First-principles data

| Crystal | System | Method | Remark | Average ICOHP of the Cl-Y bonds for added Cl coordinated to 3 Y [eV] | Mean BO(Cl–Y) by ICOBI, added Cl bonded to 3 Y |
|---|---|---|---|---|---|
| bixbyite-type Y2O3(111) prehydroxylated with 3.1 OH/nm² in bridge sites, after uptake of 4.1 HCl/nm² | 1.94 nm² cell | r2SCAN+rVV10 | a rebuilt layer, which a real surface needn't reach; from a provisional projection | -2.10 | 0.30 |